AlB2-type scandium diboride, (0001) in-plane biaxial strain of +0.8% / GGA-PBEsol (remark: without LO-TO splitting) / top optical phonon 748 cm⁻¹
Zr2MoRh [Fm-3m] / GGA-PBEsol (remark: without LO-TO splitting) / top optical phonon 210 cm⁻¹
Ga₂AgZr [P4/mmm, no. 123], at 1.5 GPa / PET-OMAD-S (machine-learned potential) (remark: without LO-TO splitting) / top optical phonon 222 cm⁻¹
LaTlO3 [P63/mmc] / r²SCAN (remark: without LO-TO splitting) / top optical phonon 587 cm⁻¹
HfScYMgO₆ [R3, no. 146], under biaxial strain of -3.6% in the (0001) plane, other dimensions fixed / r²SCAN (remark: without LO-TO splitting) / top optical phonon 739 cm⁻¹
antimony tribromide (SbBr₃) [P1̄, no. 2] / r²SCAN+D3(BJ) (remark: without LO-TO splitting) / top optical phonon 228 cm⁻¹
SrLaAuS3 [Cmcm] / GGA-PBEsol (remark: without LO-TO splitting) / top optical phonon 284 cm⁻¹
Ga₂MoTi₃ [P4/mmm, no. 123] / PET-MAD-S 1.6 (machine-learned potential) (remark: without LO-TO splitting) / top optical phonon 281 cm⁻¹
Ti2Ni [I4/mmm], on the lattice of Ti2Pd / GGA-PBEsol (remark: without LO-TO splitting) / top optical phonon 283 cm⁻¹
BiCaSrI [R3m, no. 160] / r²SCAN (remark: without LO-TO splitting) / top optical phonon 171 cm⁻¹
Sc₃Sb₂ [R3̄m, no. 166], lattice parameters set to Sc₃Bi₂ values / r²SCAN (remark: without LO-TO splitting) / top optical phonon 268 cm⁻¹
Ga₃AlPt₄Ge₄ [P4̄3m, no. 215], under uniaxial strain of -2% in the [001] direction / GGA-PBEsol (remark: without LO-TO splitting) / top optical phonon 285 cm⁻¹
Mo₃Ti [Immm, no. 71] / PET-MAD-S 1.6 (machine-learned potential) (remark: without LO-TO splitting) / top optical phonon 283 cm⁻¹
Y2Sc2Ge2N [I4/mmm] / GGA-PBEsol (remark: without LO-TO splitting) / top optical phonon 539 cm⁻¹
NiRhNb [P6₃/mmc, no. 194] / GGA-PBEsol (remark: without LO-TO splitting) / top optical phonon 260 cm⁻¹
LaScNi2Sn2 [P-3m1], at 3 GPa / PET-OMAD-S (machine-learned potential) (remark: without LO-TO splitting) / top optical phonon 231 cm⁻¹